DFT results

formula & space group & case & functional & result \\
\hline
AgPO3 & C2/m & - & HSE06 & calculated direct band gap 2.317 eV \\
ZrSnPtS$_{6}$ & Cm & - & optPBE-vdW & calculated band gap E$_{g}$ 1.15 eV \\
TiVGe & I4/mmm & - & PBEsol & bulk modulus 163 GPa \\
Zr2N2O & I4/mmm & - & M06-2X & calculated direct band gap 5.780 eV \\
Sc$_{4}$HfTiIr$_{6}$ & C2/m & (100) biaxial strain, ε = +0.5% & r²SCAN & calculated band gap E$_{g}$ 0.00 eV \\
Ca2Au2AsP & P3m1 & +1.8% shear strain between [0001] and [11-20] & vdW-DF-cx & calculated band gap E$_{g}$ 0.00 eV \\
CdHg$_{2}$Zn$_{2}$Se$_{5}$ & I$\bar{4}$m2 & with the lattice vectors of MgHg$_{2}$Zn$_{2}$Se$_{5}$ & HSE03 & calculated band gap E$_{g}$ 0.84 eV \\
TaSe$_{2}$H & R3m & - & r²SCAN+D3(BJ) & lowest Γ-point phonon frequency excluding acoustic modes (imaginary reported as negative) 158.3 1/cm \\